DFT results

## C40 VSi2 (P6422)
a learned potential, quasi-harmonic to first order, on a structure that the potential relaxed and DFT didn't results
αc (300 K, MLIP): 7.1 ppm/K
observed: linear thermal expansion coefficient 11.2 10⁻⁶/K (298 K)

## AsSe₄Y₅ (Immm)
a learned potential, quasi-harmonic to first order, on a structure that the potential relaxed and DFT didn't results
αc (300 K, MLIP): 11.2 ppm/K